DFT results

crystal & space group & system & method & remark & result \\
\hline
stannite-type Cu2CdSnSe4 & - & - & GGA-PBEsol & - & computed gap between filled and empty levels 0.000 eV \\
monoclinic Mg2CdZn4O7 & Cm & Va_Mg^0 (site 1 of 2), 28-atom cell & HSE12s & - & computed gap between filled and empty levels 0.727 eV; net spin moment of the cell 2 μB; largest spin moment on one atom 0.718 μB \\
monoclinic K3AlO3 & C2/m & Pb_Al, 1 in 4 & DD-r²SCANH & - & computed gap between filled and empty levels 3.578 eV; net spin moment of the cell 1 μB; largest spin moment on one atom 0.270 μB \\
trigonal HgZn2Se2Te & P3m1 & - & optB88-vdW & - & computed gap between filled and empty levels 0.000 eV \\
trigonal Na2ThF6 & P-31m & Na_i^0, 27-atom cell & PBEsol0 & doubtful: the moment doesn't fit the electron count, so bands are partly filled on this k-mesh & computed gap between filled and empty levels 0.000 eV; net spin moment of the cell 0.750 μB; largest spin moment on one atom 0.203 μB \\
stannite Cu2CdSnTe4 & - & Pt_Cd, 1 in 4 & HSE06 & - & computed gap between filled and empty levels 0.000 eV \\
tetragonal MgS & P4_2/mnm & P_S, 1 in 16 & DD-r²SCANH & - & computed gap between filled and empty levels 2.864 eV; net spin moment of the cell 1 μB; largest spin moment on one atom 0.340 μB \\
monoclinic In6Ga2As5Sb3 & Cm & P_Sb (site 2 of 3), 1 in 6 & r²SCAN & - & computed gap between filled and empty levels 0.000 eV \\